DFT results

r²SCAN + harmonic transition-state theory predicts that the AsGaIn≡As• defect near the interface of Al2O3 on As-ended In0.5Ga0.5As(001) (1.4 Å into the In0.5Ga0.5As from interface 2, the lower As-terminated (001) face of In0.5Ga0.5As against Al2O3, total charge 0, reaction: among the atoms of As• + HF, a step that breaks As-H and forms As-H) (remark: one path at one site in one model; a more direct path may be much lower; more than one step, with one saddle converged; the products have a lower arrangement; only H's modes are counted; no tunnelling; not checked against measurements) has a kinetic isotope effect on the reverse rate constant, kH/kD, at 125 °C of 2.7 and a kinetic isotope effect on the reverse rate constant, kH/kD, at 400 °C of 1.9.

r²SCAN + harmonic transition-state theory predicts that a near-interface Ga dangling bond with three N back-bonds at Si3N4 on both polar faces of GaN (0.6 Å into the GaN from interface 1, the Ga face, (0001), of GaN against Si3N4, total charge 0, reaction: Ga• + H2 → Ga-H + H) (remark: one path at one site in one model; a route with other bond changes is lower; the released atom ends up bonded, not free; an end point may not be fully relaxed; only H's modes are counted; no tunnelling; not checked against measurements) has a kinetic isotope effect on the reverse rate constant, kH/kD, at 125 °C of 2.7 and a kinetic isotope effect on the reverse rate constant, kH/kD, at 400 °C of 1.9.

r²SCAN + harmonic transition-state theory predicts that an O vacancy near the interface of amorphous SiO2 on amorphous InGaZnO4 (model 2) (1.8 Å into the amorphous SiO2 from interface 1, total charge 0, reaction: Si-Si + HF → Si-F + H-Si) (remark: one path at one site in one model; may include a change elsewhere in the stack; only H's modes are counted, with one too many at the saddle; no tunnelling; not checked against measurements) has a kinetic isotope effect on the reverse rate constant, kH/kD, at 125 °C of 1.3 and a kinetic isotope effect on the reverse rate constant, kH/kD, at 400 °C of 1.1.

r²SCAN + harmonic transition-state theory gives a Si dangling bond (backed by three Si, a centre of the Pb family) near the interface of Si2N2O layer on Si(001) (0.8 Å into the Si from interface 1, total charge 0, reaction: Si• + HF → Si-F + H) (remark: one path at one site in one model; the released atom ends up bonded, not free; an end point may not be fully relaxed; only H's modes are counted; no tunnelling; not checked against measurements) a kinetic isotope effect on the reverse rate constant, kH/kD, at 125 °C of 2.5 and a kinetic isotope effect on the reverse rate constant, kH/kD, at 400 °C of 1.8.

r²SCAN + harmonic transition-state theory predicts that a threefold-coordinated Si with a dangling bond and three Si neighbours near the interface of SiO2 with Si0.75Ge0.25(001) pseudomorphically strained to Si (0.8 Å into the Si0.75Ge0.25 from interface 2, total charge 0, reaction: Si• + H2 → Si-H + H) (remark: one path at one site in one model; the released atom ends up bonded, not free; an end point may not be fully relaxed; the path dips below its end; only H's modes are counted; no tunnelling; the same calculation in HSE06 missed its lab check) has a kinetic isotope effect on the reverse rate constant, kH/kD, at 125 °C of 2.6 and a kinetic isotope effect on the reverse rate constant, kH/kD, at 400 °C of 1.8.

r²SCAN + harmonic transition-state theory gives an interface-adjacent O vacancy in the SiO2/4H-SiC(11-20) heterostructure (0.0 Å into the amorphous SiO2 from interface 1, total charge 0, reaction: Si-Si + H2 → Si-H + H-Si) (remark: one path at one site in one model; may include a change elsewhere in the stack; only H's modes are counted; no tunnelling; not checked against measurements) a kinetic isotope effect on the reverse rate constant, kH/kD, at 125 °C of 3.0 and a kinetic isotope effect on the reverse rate constant, kH/kD, at 400 °C of 2.1.

r²SCAN + harmonic transition-state theory predicts that a Si•(O₂Si) dangling bond near the Si(110)/SiO2 boundary (1.4 Å into the amorphous SiO2 from interface 1, total charge +1, reaction: Si-H → bare Si + H in a nearby bond) (remark: one path at one site in one model; only H's modes are counted; no tunnelling; the same calculation in HSE06 missed its lab check) has a kinetic isotope effect on the reverse rate constant, kH/kD, at 125 °C of 2.1 and a kinetic isotope effect on the reverse rate constant, kH/kD, at 400 °C of 1.7.

r²SCAN + harmonic transition-state theory gives an O vacancy near the interface of amorphous HfO2 on amorphous In2O3 (2.4 Å into the amorphous In2O3 from interface 1, total charge +2, reaction: H in the O vacancy + H on a nearby anion → the vacancy + H2) (remark: one path at one site in one model; may include a change elsewhere in the stack; only H's modes are counted, with one too many at the saddle; no tunnelling; not checked against measurements) a kinetic isotope effect on the reverse rate constant, kH/kD, at 125 °C of 1.0 and a kinetic isotope effect on the reverse rate constant, kH/kD, at 400 °C of 1.0.